First-principles data

Task: estimate the r2SCAN on HSE06 geometries result for Cd_Si in Si-I (charge -1, spin 1/2, about Cs symmetry, nucleus: Si with 4 Si at 2.35 to 2.36 Å, 3.72 Å from the atom with the most spin) (remark: sensitive to the k-mesh).
Answer: integrated spin magnetization in the atom's Voronoi volume 0.031 electrons

Q: What does PBEsol + Boltzmann transport with a constant mean free path give for CsCl-type MgAu (r2SCAN structure) (remark: not checked against measurements)?
A: The orbital contribution to the transverse MR ratio (3-axis avg., B·λ = 100 T·nm) is 0.55 %, the orbital contribution to the transverse MR ratio (3-axis avg., B·λ = 1000 T·nm) is 19 %, the three-axis-averaged longitudinal orbital magnetoresistance at Bλ = 100 T·nm is 0.17 % and the three-axis-averaged longitudinal orbital magnetoresistance at Bλ = 1000 T·nm is 5.6 %.

Q: What does r2SCAN-D4//ωB97X-D3(BJ) give for the gas-phase dissociative ionization e⁻ + Si(OH)(OtBu)3 → Si(OH)(OtBu)2⁺ + OtBu + 2 e⁻ (remark: not checked against measurements)?
A: The thermochemical reaction threshold ΔE(0 K) is 10.90 eV.

Task: estimate the r2SCAN+rVV10 result for the reaction Al (adatom) + Ge (top layer) → Al (top layer) + Ge (adatom) (an adatom's exchange into the top layer) on clean Si(001)-2×1, with its top layer of Ge (2.36 nm² cell) (remark: not checked against measurements).
Answer: energy of reaction 0.16 eV

Task: estimate the r2SCAN-D4//ωB97X-D3(BJ) result for electron-impact ion-pair formation from gas-phase GeH2F2 giving GeH2F⁺ and F⁻ (remark: not checked against measurements).
Answer: thermochemical reaction threshold ΔE(0 K) 10.54 eV

Q: What does ωB97X-D3(BJ) give for gaseous GeMeEt⁻ (doublet, anion of: ethyl(methyl)germanium)?
A: The Ge Hirshfeld charge is -0.35 e, the net Hirshfeld charge on the Me ligand is -0.31 e, the charge on the ethyl moiety from Hirshfeld population analysis is -0.34 e, the Hirshfeld spin population ρ_spin(Ge) is 0.82, the Hirshfeld spin population of the methyl group is 0.08 and the ethyl ligand spin population from Hirshfeld analysis is 0.10.

Q: What does PBEsol on r2SCAN geometries give for Sn on Cu's site in CuAl2 (space group I4/mcm) (rich limits set by the pure elements or spontaneous vacancies, ignoring other compounds) (remark: not checked against measurements)?
A: The Sn impurity formation energy in the Cu-rich limit, referenced to bulk Sn is 2.01 eV and the Sn impurity formation energy in the Al-rich limit, referenced to bulk Sn is 1.48 eV.

Q: What does GGA-PBEsol give for the band of the C-H stretch of CH bonded to two C and Hf (5 modes per cell) at the reacting site after the step O-H* + HfCp(NMe2)3 → O-Hf(C5H5)(NMe2)2* + HNMe2 on OH-terminated α-cristobalite SiO2(101) with 4.9 single Si-OH groups per nm² (1.6 nm² cell) (remark: the product may have lower forms)?
A: The mean bond length ⟨r⟩ of the stretching bonds is 1.092 Å.